Within r2SCAN-D4//ωB97X-D3(BJ), the gas-phase dissociation SiMeF2 → SiF2 + CH3 (remark: not checked against measurements) is found to have a bond dissociation energy at 0 K of 1.94 eV.
Within ωB97M-V//ωB97X-D3(BJ), the gas-phase dissociative ionization e⁻ + Nb(NtBu)Br → Nb(NtBu)⁺ + Br + 2 e⁻ (remark: not checked against measurements) is found to have an Eth (thermochemical, 0 K) of 10.35 eV.
gaseous GaCl2I was studied in PBE0-D3(BJ), where its permanent dipole moment equals 1.01 D, its HOMO level equals -8.31 eV, its calculated H-L gap equals 5.99 eV, its vibrational zero-point energy equals 8.6 kJ/mol, its standard molar entropy S°_m(298 K) equals 352 J/(mol K) and its harmonic frequency of the mode with the highest IR intensity equals 455 1/cm.
Within PBE0-D3(BJ), gaseous Si(SiMe3)Cl3 is found to have a Si-Si distance (centre to ligand) of 2.339 Å, a Si-L bond length (L bound through Cl) of 2.055 Å, a central Si atomic charge from intrinsic atomic orbitals of 0.83 e and a QTAIM charge on the central Si of 1.68 e.
gaseous RhH3 (name: rhodium trihydride) was studied in ωB97M-V//ωB97X-D3(BJ), where its ΔE for cation relaxation from the neutral equilibrium structure to a rearranged structure equals -1.08 eV and its anion energy change on optimisation from the neutral molecule's geometry equals -0.36 eV.
Within r2SCAN-D4//ωB97X-D3(BJ), the gas-phase dissociation NbEtF4 → NbF4 + C2H5 (remark: not checked against measurements) is found to have a bond dissociation energy at 0 K of 2.20 eV.
a zero-bias junction of w-GaN(0001) with Ta-terminated TaN(111) on both sides (single-domain model, film thickness of 8 cation planes, TaN (rock salt) epitaxially strained to the film) was studied in LDA on r2SCAN+rVV10 geometries (remark: not checked against measurements; an interface reacted; a band edge is near the Fermi level in r2SCAN+rVV10, so carriers may spill into the film), where its out-of-plane electric field Ez inside the film (negative if antiparallel to P) equals -2.7 MV/cm.
Within RPBE, the Si adatom on the terminating Si layer of C40-structured NbSi2(10-11) (as-cleaved surface cell kept, top atoms shifted to the lowest minimum found) (remark: the same calculation in r2SCAN missed its lab check on pure metals' adatoms; a lower path may exist; this form of the face wouldn't be stable in equilibrium) is found to have a diffusion barrier Em perpendicular to [010] of 0.68 eV.
wurtzite GaN with Ca on 4.17% of the cation sites and Ta on 2.08% of the cation sites (stress-free, one quasi-random Ga45Ca2TaN48 cell) was studied in r2SCAN+rVV10, where its mean BEC of Ga perpendicular to c equals 2.66 e, its mean BEC of Ga along c equals 2.78 e, its mean BEC of Ca perpendicular to c equals 2.16 e, its mean BEC of Ca along c equals 2.28 e, its mean BEC of Ta perpendicular to c equals 3.64 e and its mean BEC of Ta along c equals 4.32 e.
Methylsilane adsorbed on amorphous Si3N4 with 4.3 NH2 and 4.3 NH per nm² (1.16 nm² cell) was studied in HSE06-D3(BJ)//r2SCAN+rVV10 (remark: not checked against measurements; one patch of a glass that a learned potential made; the slab has a lower form), where its E_ads of the molecule (negative = bound) equals -0.52 eV.
silver at the Σ17 (530)[001] symmetric tilt boundary of bcc Mo (A = 0.87 nm² per solute) was studied in DFT-r2SCAN (remark: this method missed its lab check), where its minimum segregation energy over all sites, relative to a substitutional site in bulk Mo (negative if bound) equals -0.89 eV.
Ca/Ti co-substituted wurtzite GaN with cation-site fractions of 8.33% Ca and 8.33% Ti ((0001) growth plane, -2% biaxial strain, one quasi-random Ga40Ca4Ti4N48 simulation cell, free of domain walls) was studied in DFT-r2SCAN (remark: not checked against measurements), where its elastic stiffness C11 equals 327 GPa, its elastic stiffness C12 equals 153 GPa, its elastic stiffness C13 equals 112 GPa, its elastic stiffness C33 equals 338 GPa and its elastic stiffness C44 equals 74 GPa.